crystal  space group  functional  remark  formation energy from the elements [eV atom⁻¹]
VNiGa  I4mm  GGA-PBEsol  -  -0.3
Na5Al2  R-3m  HSE06  -  0.1
Cs2TlInBr4  P2/m  MACE-MPA-0 (machine-learned potential)  -  -1.4
monoclinic In<sub>2</sub>Ge  C2/m  GGA-PBEsol  -  0.1
orthorhombic Rh<sub>2</sub>TiW<sub>3</sub>  Fmm2  HSE06  -  0.0
orthorhombic Al<sub>5</sub>PtTaTi  Pmm2  AM05  -  -0.5
monoclinic ScLuGe<sub>2</sub>O<sub>7</sub>  C2  r²SCAN  -  -2.8
Cd4Al  Immm  r²SCAN  -  0.1
trigonal Sn<sub>2</sub>InPd<sub>9</sub>  P-3m1  PET-OMat-S (machine-learned potential)  -  -0.5
cubic ZnIrNbMg  F-43m  optB88-vdW  -  -0.4
orthorhombic ordered In<sub>0.2</sub>Ga<sub>0.2</sub>Al<sub>0.6</sub>P  Imm2  rVV10  doubtful: it includes the strain energy of another functional's geometry  -0.5
tetragonal AlCu<sub>6</sub>Zr  P4/mmm  GGA-PBEsol  -  -0.1
SrGaAlSe₄  No. 125  r2SCAN+D3(BJ)  -  -1.4
monoclinic ordered Cs<sub>0.5</sub>K<sub>1.5</sub>ZnSe<sub>2</sub>  Cm  BLYP  doubtful: it includes the strain energy of another functional's geometry  -1.1
orthorhombic In<sub>3</sub>VNb<sub>2</sub>Hf<sub>6</sub>  Cmmm  r²SCAN  doubtful  -0.2
tetragonal GaMg<sub>2</sub>NaO<sub>4</sub>  I-42m  MACE-MPA-0 (machine-learned potential)  -  -2.4